Calculated properties

ωB97M-V//ωB97X-D3(BJ) run on HfCl(OH)3(g) dissociating to HfCl(OH)2(g) and OH(g) (remark: not checked against measurements) finished: D_0 = 5.71 eV
ωB97M-V/SMD//B3LYP-D4 run on the aqueous cleavage of the Si-O bond of SiF3-OSi(OH)F2 (a cluster model of SiO2) by acid hydrolysis with H3O⁺, 3 further explicit waters, etchant at 1 mol/L, associative path (remark: this method missed its lab check; the change with temperature is unreliable; probably too high, as the hydronium must stay beside the bond) finished: Gibbs free energy of activation ΔG‡ at 80 °C for the greatest climb from the reactants or any previously reached minimum = 83.0 kJ mol⁻¹, decadic logarithm of the Eyring–Polanyi rate per bond in s⁻¹ at 80 °C with etchant at 1 mol dm⁻³ = 0.6, Gibbs free energy of activation ΔG‡ at 160 °C for the greatest climb from the reactants or any previously reached minimum = 99.7 kJ mol⁻¹, decadic logarithm of the Eyring–Polanyi rate per bond in s⁻¹ at 160 °C with etchant at 1 mol dm⁻³ = 0.9
r2SCAN ΔSCF run on amorphous In-Ga-Zn oxide (In:Ga:Zn = 2:2:1), O atom (neighbours Ga at 1.81 Å (which has 4 O), Zn at 1.91 Å (4 O), In at 2.11 Å (6 O)), defect-free, quenched sample 3 (remark: not checked against measurements; a learned potential made the glass) finished: O 1s BE shift vs. mean O BE of the defect-free film = -0.10 eV
r2SCAN + T-matrix and Boltzmann transport run on 4H-silicon carbide, Hf-for-C substitution (Hf_C), 4H polytype, hexagonal (h) C site, charge +2, Hf relaxed off the site, like an interstitial beside a vacancy, no free-carrier scattering, 1e20 defects/cm³, averaged over directions (remark: this method missed its lab check on dopants that give free carriers) finished: phonon thermal conductivity at room temperature with the defect's mass mismatch but unchanged force constants = 135 W/mK
scalar-relativistic r2SCAN run on gallium–indium neutral-atom pair in isolation, lowest electronic state found, spin-unrestricted finished: net unpaired electron count at an internuclear distance of 0.3 Å = 2, net unpaired electron count at an internuclear distance of 0.4 Å = 0.00, net unpaired electron count at an internuclear distance of 0.45 Å = 0.00, net unpaired electron count at an internuclear distance of 0.5 Å = 0.00, net unpaired electron count at an internuclear distance of 0.6 Å = 0.00, net unpaired electron count at an internuclear distance of 0.7 Å = 0.00
ωB97X-D3(BJ) run on gaseous RhClBr2⁺, quartet, cation of: dibromochlororhodium (remark: a ground state's spin is unsure; the ion may have a lower form) finished: lowest Hirshfeld spin population (N_α − N_β) on one Br atom = 0.49, max. Hirshfeld spin on any one Br atom = 0.52
r²SCAN run on Tl-doped Si (Fd-3m, 3.12 at.% substitutional Tl, 1.5×10²¹ cm⁻³), without spin-orbit coupling, periodic arrangement of neutral dopant atoms, undoped bulk r2SCAN cell dimensions (remark: the same calculation in HSE06 missed its lab check) finished: calculated doping-induced band gap change between the host-like band edges = -0.252 eV
transition-state theory on optB88-vdW//r2SCAN+rVV10 run on methylated amorphous SiO2 (a model of SiOCH), with 2.8 Si-CH3 and 1.4 OH per nm², reaction OH* + Hacac → acac* + H2O (Hacac = acetylacetone (enol)), 1.45 nm² cell, gas at 10 Pa (remark: r2SCAN+rVV10 missed its lab check on sticking probabilities; a higher saddle may lie on the way; a lower path may exist; one patch of a glass that a learned potential made; the slab may have a lower form) finished: log10 of the net rate per site in s⁻¹ at 150 °C, for this reaction in the absence of competing ones = -7.0, log10 of the net rate per site in s⁻¹ at 250 °C, for this reaction in the absence of competing ones = -5.9, log10 of the net rate per site in s⁻¹ at 350 °C, for this reaction in the absence of competing ones = -5.1, log10 of the net rate per site in s⁻¹ at 450 °C, for this reaction in the absence of competing ones = -4.6
r2SCAN ΔSCF on r2SCAN+rVV10 geometries run on clean (111) surface of rhodium, C atom (bonded to 3 H and Si; C-Si 1.89 Å) of intact adsorbed SiMe4, coverage 1.01 per nm² (remark: its lab check passed, but had no case like this) finished: BE(C 1s) relative to the Fermi edge with single-line experimental calibration = 283.30 eV
r2SCAN on PBEsol geometries run on amorphous Ru80Al20, melt-quenched (remark: one sample is partly crystalline; a learned potential made the glass) finished: approximate relative weight of Ru states in the projected DOS at E_F = 100 %, approximate relative weight of Al states in the projected DOS at E_F = 0.0 %
r2SCAN molecular dynamics run on SiGe (F-43m, No. 216), Si recoil, bonded to 4 Ge, 144-atom cell at 0 K, kicked about 3° off [111], 3° from pointing at a bonded neighbour, on a line that passes 0.1 Å from the Ge atom 2.4 Å ahead, one trajectory after a recoil of 15.7 eV finished: PKA displacement at t = 37.57 fs = 0.35 Å, PKA displacement at t = 55.49 fs = 1.15 Å, PKA displacement at t = 84.36 fs = 2.24 Å, PKA displacement at t = 123.77 fs = 2.32 Å, PKA displacement at t = 185.4 fs = 0.09 Å, PKA displacement at t = 278.72 fs = 2.44 Å
r²SCAN run on O-vacancy defect in a-InGaZnO4 cooled at 270 K ps⁻¹, 168-atom sample no. 8, Fermi level at the conduction band minimum, against ½O2 (remark: a learned potential made the glass; not checked against measurements; corrected for the glass's own relaxation) finished: min. E_f over sites (charge state +2) = 2.14 eV
r2SCAN+rVV10 on rescaled rev-vdW-DF2 geometries run on substitutional Ti on one Al site 2.8 Å below the Al-terminated RuAl(100) surface (remark: the same calculation in rev-vdW-DF2 missed its lab check on pure metals) finished: formation energy of substitutional Ti on the Al site (referenced to the elemental solids) = -0.58 eV, seg. energy (ref. like site at depth 5.8 Å, negative favors this site) = 0.13 eV
transition-state theory on rev-vdW-DF2//r2SCAN+rVV10 run on bare copper(111), reaction SiH2I2 → SiH2I* + I* at a full inhibitor layer of butanethiol (bound by BuSH → C4H9S* + ½ H2; 6.1 per nm²), less one molecule per cell,, 1.48 nm² cell, gas at 10 Pa (remark: not checked against measurements; the product can fall back, so it assumes a further step that takes 1 s; with estimated vibrations) finished: log10 of the net rate per site in s⁻¹ at 250 °C, for this reaction in the absence of competing ones = -10.2, log10 of the net rate per site in s⁻¹ at 400 °C, for this reaction in the absence of competing ones = -10.6, log10 of the net rate per site in s⁻¹ at 550 °C, for this reaction in the absence of competing ones = -10.9
r2SCAN+rVV10 run on a free-standing (001) film of 6 cation layers cut from polar orthorhombic (Pca21) HfO2, polar axis c, with 2 H2O taken up on each face and 1 × (H⁺ taken off on the positive face and H⁺ added on the negative face) per 26 Å² cell (remark: not checked against measurements) finished: mean bond length of oxygen with 3 cation neighbours on the negatively polarised face = 2.09 Å, average Bader charge of O bonded to 3 cations at the negative polar face = -1.31 e, mean bond length of oxygen with 4 cation neighbours on the negatively polarised face = 2.18 Å, average Bader charge of O bonded to 4 cations at the negative polar face = -1.34 e, mean bond distance of OH with 1 neighboring cation at the surface with negative polarization charge = 2.14 Å, ⟨q_Bader⟩ for OH coordinated by 1 cation on the negative polar face = -0.69 e
r2SCAN+rVV10 on rev-vdW-DF2 geometries run on (110) face of bare molybdenum, ordered monolayer of the carboxylic acid C11H5F17O2 (R-COOH → RCOO* + ½ H2, R = 1H,1H,2H,2H-perfluorodecyl) (remark: not checked against measurements; a small difference, which magnifies errors; at one density or more, a carboxylate has bent over, and binds through its carbon too) finished: incremental reaction energy per added molecule (2.38 → 2.86 nm⁻², negative if exothermic) = -2.9 eV, incremental reaction energy per added molecule (2.86 → 3.58 nm⁻², negative if exothermic) = -3.5 eV
r²SCAN run on In-Ga-Zn oxide (amorphous, 5:1:3 metal atomic ratio), H atom (of a hydroxyl; nearest O at 1.026 and 1.54 Å; its O has Ga at 1.84 Å (which has 4 O), Zn at 2.14 Å (5 O), In at 2.28 Å (4 O)) at interstitial H (charge -1; as a hydroxyl; nearest metals Ga at 2.4 Å, Ga at 2.6 Å, Zn at 2.6 Å, In at 2.7 Å and In at 2.8 Å) (remark: such values missed their lab check, which had only other elements; a learned potential made the glass; it may ionize in a larger cell; metals trap two of the electrons, and in HSE06 such forms are almost never as stable as charge +1; includes a lasting rearrangement of the glass) finished: electric quadrupole coupling constant C_Q of the ²H nucleus = 0.142 MHz, electric field gradient asymmetry parameter = 0.08
r2SCAN+rVV10 run on wurtzite Al0.75Sc0.25N with 16.7% La on the cation sublattice, (0001) film at +2% biaxial strain, one quasi-random Al28Sc12La8N48 cell finished: mean in-plane Born effective charge of Al (plane normal to c) = 2.67 e, mean Born effective charge of aluminum parallel to the c axis = 2.76 e, mean in-plane Born effective charge of La (plane normal to c) = 3.86 e, mean Born effective charge of lanthanum parallel to the c axis = 3.86 e, mean in-plane Born effective charge of Sc (plane normal to c) = 3.06 e, mean Born effective charge of scandium parallel to the c axis = 3.39 e
r2SCAN-D4//PBE0-D3(BJ) run on the gas-phase reaction InMe2(NCO) → InMe2 + NCO (remark: not checked against measurements) finished: reaction enthalpy for bond cleavage at 298 K = 390.1 kJ mol⁻¹
RPBE run on sulfur segregated at the Mo(001)∥TiN(001) coincidence interface, one solute atom per 0.79 nm², matched at 8:9 surface cells, rotated by 45°, TiN strained by -0.7% and -0.7% (remark: the same calculation in r2SCAN missed its lab check; an idealized interface, with no sites tried inside the TiN) finished: Rice-Wang strengthening energy per solute atom (positive = strengthening, negative = embrittling), solute remaining on the TiN surface = 0.03 eV
r2SCAN+rVV10//rev-vdW-DF2 run on CH2N(CH2)CHC* dissociation to CH2N(CH)CHC* + H* on Ni-terminated δ-Ni2Si(100) (cell axes ordered b < a < c) (remark: not checked against measurements) finished: surface reaction energy ΔE, each adsorbate in its own cell = 0.57 eV
ωB97X-D3(BJ) run on gaseous FNO⁺, doublet, in loosely held pieces, cation of: nitrosyl fluoride finished: N Hirshfeld charge = 0.54 e, O Hirshfeld charge = 0.41 e, F Hirshfeld charge = 0.06 e, N Hirshfeld spin population = 0.00, O Hirshfeld spin population = 0.00, F Hirshfeld spin population = 1.00
r²SCAN run on hafnon (hafnium silicate), vacant Hf site (Va_Hf), net spin 2 μB at charge +2 and 1 μB at charge +1, in a metastable form at charge +1 (remark: one charge would lose its carrier to a band; such energies were too low in their lab check) finished: vertical emission energy for radiative electron capture at charge state +2 = 5.18 eV, optical ionization energy (vertical) for hole detrapping from charge +2 = 0.81 eV
rev-vdW-DF2//r2SCAN+rVV10 run on HfF4(100) with one added HfF4 unit, reaction Hf* + 4 F* + H2(g) → HfHF3(g) + HF(g) at the added Hf atom (originally bonded to 6 F), 1.52 nm² cell (remark: r2SCAN+rVV10 missed its lab check on which materials etch) finished: overall energy of reaction per atom etched = 3.47 eV
ωB97X-D3(BJ) run on gaseous Ti(NEtMe)3⁻, triplet, anion of: tris(ethylmethylamido)titanium finished: distance from central Ti to ligand N = 2.022 Å, smallest nitrogen–titanium–nitrogen angle = 112 degrees, largest N–Ti–N bond angle = 117 degrees
binary-encounter-Bethe (BEB) theory on Hartree-Fock orbitals with an ωB97M-V threshold run on gaseous Hf(OtBu)3, name: tris(tert-butoxo)hafnium (remark: not checked against measurements; Hartree-Fock's electronic state may differ from DFT's) finished: electron collisional ionisation rate coefficient in a Maxwellian plasma with kT_e = 2 eV = 1.6e-15 m³/s, electron collisional ionisation rate coefficient in a Maxwellian plasma with kT_e = 3 eV = 8.7e-15 m³/s, electron collisional ionisation rate coefficient in a Maxwellian plasma with kT_e = 5 eV = 4.9e-14 m³/s, electron collisional ionisation rate coefficient in a Maxwellian plasma with kT_e = 10 eV = 2.6e-13 m³/s
r2SCAN+rVV10 run on brookite TiO2 with 4 Ga for Ti and 2 O vacancies in 8 formula units, lowest arrangement found, stress-free, space group P21 (remark: not checked against measurements; the brookite cell's phonons weren't tested) finished: average length of the bonds to gallium = 1.835 Å, effective coordination number of Ga = 3.9, average length of the bonds to titanium = 1.944 Å, effective coordination number of Ti = 5.8
r²SCAN run on amorphous indium gallium zinc oxide (In:Ga:Zn = 3:1:2 in atomic ratio) with interstitial hydrogen, mean over samples (remark: a learned potential made the glass; not checked against measurements; the RPA puts such levels lower in energy; some of its traps are shallow in r2SCAN, and may ionise in a larger cell) finished: defect level +1/-1 below E_C (positive = below the CBM), with each charge state at its minimum-energy site = -1.00 eV
PBE0-D3(BJ)//ωB97X-D3(BJ) run on gas-phase ion-pair dissociation e⁻ + ClNO2 → NO2⁺ + Cl⁻ + e⁻ (remark: not checked against measurements) finished: thermodynamic energy threshold E_thr at 0 K = 7.67 eV
r2SCAN ΔSCF on r2SCAN+rVV10 geometries run on hydroxylated monoclinic ZrO2(-111) surface (4.5 bridging OH/nm²), O atom (in CHO2; bonded to C, and to Zr of the surface; one of 2 alike) of reacted HCOOH (split into CHO2 (on Zr) and H (on O)), coverage 0.75 per nm² (remark: its lab check passed, but had no case like this; other products may be lower) finished: binding energy E_b of the oxygen 1s level with respect to the vacuum level of the surface without adsorbates (calibrated to one measured line) = 537.13 eV, O 1s core-level shift with respect to the substrate line = 2.47 eV, initial-state part of BE(O 1s) − BE(substrate O 1s) = 1.20 eV, screening component of the substrate-referenced oxygen 1s binding-energy shift = 1.27 eV
transition-state theory on optB88-vdW//r2SCAN+rVV10 run on NH2/NH3-terminated AlN(0001), with NH2 on 3/4 and NH3 on 1/4 of the topmost Al atoms, reaction N-H* + SiMe2(NMe2)2 → N-SiMe2(NMe2)* + HNMe2 (SiMe2(NMe2)2 = bis(dimethylamino)dimethylsilane), 1.00 nm² cell, gas at 10 Pa (remark: r2SCAN+rVV10 missed its lab check on sticking probabilities; includes a surface proton's move; the polar slab has an unscreened field) finished: log10 of the net rate per site in s⁻¹ at 150 °C, for this reaction in the absence of competing ones = -26.7, log10 of the net rate per site in s⁻¹ at 250 °C, for this reaction in the absence of competing ones = -22.5, log10 of the net rate per site in s⁻¹ at 350 °C, for this reaction in the absence of competing ones = -19.7, log10 of the net rate per site in s⁻¹ at 450 °C, for this reaction in the absence of competing ones = -17.6
r2SCAN-D4//ωB97X-D3(BJ) run on gas-phase dissociative electron attachment e⁻ + MoCl(PMe3)2 → Mo(PMe3)2 + Cl⁻ (remark: not checked against measurements) finished: thermodynamic energy threshold E_thr at 0 K = 1.66 eV